Computed values

r²SCAN predicts that B2ReTcW2 [No. 8] has a ρ of 15.80 g cm⁻³, an energy relative to the most stable decomposition products of 21 meV atom⁻¹, a cohesion energy of 7.32 eV per atom and an electronic density of states at the Fermi level N(EF) of 0.55 per eV per atom.

r²SCAN gives B4Ti3 [No. 71] an RMS Fermi velocity vF,rms of 4.50 10⁵ m/s.

r2SCAN+D4 gives beta-zirconium nitride bromide a minimum eigenvalue of the hole effective-mass tensor of 0.69 m₀, a highest hole effective mass in any crystal direction of 1.70 m₀, a VB1–VB2 splitting at the VBM of 0.83 eV and an average in-plane mh* of 1.70 m₀.

r2SCAN+rVV10 predicts that Ag2PtCl6 [P-31m] has a ρ of 5.28 g cm⁻³ and a cohesion energy of 2.94 eV per atom.

Measurements on Rb2MnCl4 (I4/mmm) find a density of 2.96 g/cm³ (K2NiF4 type, pycnometry). r2SCAN+rVV10 predicts that Rb2MnCl4 [I4/mmm] has a ρ of 3.06 g cm⁻³, an energy relative to the most stable decomposition products of -3 meV atom⁻¹ and a cohesion energy of 3.56 eV per atom.

r2SCAN+rVV10 predicts that HfN4ThZr2 [No. 160] has a ρ of 10.40 g cm⁻³, an energy relative to the most stable decomposition products of 38 meV atom⁻¹, a cohesion energy of 7.48 eV per atom and an electronic density of states at the Fermi level N(EF) of 0.29 per eV per atom.

r²SCAN gives CuScSe2 [No. 156] an average electron effective mass of 0.77 m₀.

GGA-PBEsol gives CaN2Ta [No. 166] a constant-volume pressure rise per kelvin at room temperature from DFT-PBEsol of 5.41 MPa/K.

r²SCAN gives Cl6K3Tb [No. 146] a ρ of 2.47 g cm⁻³ and an energy relative to the most stable decomposition products of 20 meV atom⁻¹.

r2SCAN+rVV10 gives BiCl4Sb [No. 4] a formation energy of -0.94 eV per atom.

As measured, FeSe2 (Pa-3) has a density of 7.34 g/cm³ (dzharkenite, pyrite type, from X-ray cell). r²SCAN predicts that FeSe2 [Pa-3] has a ρ of 7.39 g cm⁻³ and a cohesion energy of 3.51 eV per atom.

r²SCAN gives CuGaGe2P4 [Pc] a ρ of 4.32 g cm⁻³, an energy relative to the most stable decomposition products of 13 meV atom⁻¹ and a cohesion energy of 3.74 eV per atom.

HSE gives RbInO2 [R-3m] a calculated smallest valence-to-conduction band separation at the same k-point of 3.87 eV.

r2SCAN+rVV10 predicts that Br3Cl3NbRb [No. 146] has a calculated band-gap energy of 1.94 eV.

r²SCAN predicts that K2O3Pb2 [No. 155] has a net spin moment of 0.00 Bohr magnetons per atom.

r2SCAN, from the optical spectrum predicts that GeLi [No. 10] has a free-carrier plasma frequency ωp of 6.92 eV.

r²SCAN gives BiI4O12Tl [No. 18] a clamped-ion dielectric permittivity ε(∞) of 4.76.

In the lab, CdSiP2 (I-42d) shows a band gap of 2.2 eV. PBE0 with 18% exact exchange gives CdSiP2 [I-42d] (share: 18) a PBE0 gap (18% EXX) of 2.26 eV.

r2SCAN+rVV10 gives AgI2Tl [No. 140] a calculated band-gap energy of 1.78 eV.

r²SCAN predicts that ordered BaHf0.875Ti0.125O3 [No. 12] (remark: without LO-TO splitting) has a highest Γ-point phonon frequency of 819 cm⁻¹.

r²SCAN gives NiAs-type cobalt monoantimonide [No. 194] an ωp,min over all directions of 4.52 eV, a free-carrier plasma frequency along the direction where it is highest of 5.95 eV, an RMS Fermi velocity vF,rms of 5.67 10⁵ m/s, a ρλ figure of merit of 9.5 10⁻¹⁶ Ω m², a ρλ along the best axis of 8.3 10⁻¹⁶ Ω m² and a resistivity × electron MFP, worst axis of 13.1 10⁻¹⁶ Ω m².

r²SCAN gives Li2TbGa [Fm-3m] (remark: 4f moments left out) a net spin moment of 0.00 Bohr magnetons per atom.

r2SCAN, of the electrons alone, at long wavelengths predicts that La2O15Si6 [No. 167] has an index of refraction of 1.664 and a birefringence δ of 0.017.

In experiments on Ta2O5 (rhombic), the density is 8.2 g/cm³ and the cohesive energy is 7.1745 eV per atom (0 K). r2SCAN+rVV10 predicts that B-tantalum pentoxide has a ρ of 8.87 g cm⁻³, an energy relative to the most stable decomposition products of -131 meV atom⁻¹ and a cohesion energy of 7.55 eV per atom.

PBEsol, at 300 K with vibrations predicts that AlErO6W [No. 149] has a V(300 K) from PBEsol including phonons of 11.60 Å3/atom.

r²SCAN predicts that niobium diselenide [No. 12] has a formation energy of -0.96 eV per atom.

Boltzmann equation in r2SCAN predicts that F7HfY [No. 4] (temperature: 300) has an average phonon linewidth-to-frequency ratio at room temperature from the Boltzmann transport equation with r2SCAN of 9.6 %.

r²SCAN predicts that palladium(II) selenide [No. 84] has a formation energy of -0.39 eV per atom.

r2SCAN+rVV10 with independent particles and HSE06's gap, at long wavelengths predicts that O8S3 [No. 1] (gap: HSE06, wavelength: 589, thickness: 500) has a zero-frequency IPA refractive index n(0) of 1.64 and an independent-particle birefringence Δn in the long-wavelength limit of 0.130.

r2SCAN, of the electrons alone, at long wavelengths predicts that K2NaO4V [No. 11] has an index of refraction of 1.638 and a birefringence δ of 0.007.

r²SCAN gives La2O6SnZn [No. 148] a formation energy of -2.76 eV per atom.

r2SCAN, quasi-harmonic to first order predicts that BKMgS3 [No. 198] has an average linear CTE at room temperature (r2SCAN) of 24.2 ×10⁻⁶ K⁻¹, an average Grüneisen parameter at room temperature (r2SCAN) of 1.44 and a (∂P/∂T)_V at room temperature (r2SCAN) of 2.07 MPa/K.